Computed values

r2SCAN predicts that Ba2CaCrN4 (Pmmn) has a shortest Cr–N bond length of 1.74 Å, a shortest Ca–N bond length of 2.28 Å and a shortest Ba–N bond length of 2.74 Å. r²SCAN+rVV10 gives Gd1 Rb2 S4 Tm1 (P3̄m1) a shortest Tm–S bond length of 2.73 Å, a shortest Gd–S bond length of 2.78 Å and a shortest Rb–S bond length of 3.29 Å. r2SCAN gives In4 Mg1 Pd2 Sr1 (Amm2) a shortest Pd–In bond length of 2.75 Å, a shortest Mg–Pd bond length of 2.81 Å and a shortest Sr–Pd bond length of 2.90 Å. r2SCAN gives Cs1 O1 Se2 Ti2 (P4/mmm) a shortest Ti–O bond length of 2.05 Å, a shortest Ti–Se bond length of 2.69 Å and a shortest Cs–Se bond length of 3.68 Å. r²SCAN+rVV10 gives Au1 Cs1 Te1 (Pmma) a shortest Au–Te bond length of 2.62 Å and a shortest Cs–Au bond length of 3.71 Å. r²SCAN+rVV10 predicts that Cs2 I6 Li1 Pu1 (C2/m) has a shortest Li–I bond length of 2.96 Å, a shortest Pu–I bond length of 3.07 Å and a shortest Cs–I bond length of 3.96 Å. r2SCAN predicts that Ag2 S1 Te1 (P1) has a shortest Ag–S bond length of 2.41 Å and a shortest Te–S bond length of 2.46 Å. r²SCAN+rVV10 gives Ba1 Br8 Ge1 Sn2 (P2/m) a shortest Ge–Br bond length of 2.79 Å, a shortest Sn–Br bond length of 2.96 Å and a shortest Ba–Br bond length of 3.17 Å. r²SCAN+rVV10 predicts that Cl2 Ge1 I1 Tl1 (Cm) has a shortest Ge–Cl bond length of 2.36 Å, a shortest Ge–I bond length of 2.85 Å and a shortest Tl–Cl bond length of 3.30 Å. r2SCAN gives YRhAl2 (Cmcm) a shortest Rh–Al bond length of 2.54 Å and a shortest Y–Rh bond length of 2.80 Å. r²SCAN+rVV10 gives F8 H2 K1 Rh1 (P1̄) a shortest H–F bond length of 0.95 Å, a shortest Rh–F bond length of 1.82 Å and a shortest K–F bond length of 2.65 Å. r²SCAN+rVV10 predicts that K2TlUSe4 (P2/m) has a shortest U–Se bond length of 2.67 Å, a shortest Tl–Se bond length of 3.16 Å and a shortest K–Se bond length of 3.19 Å.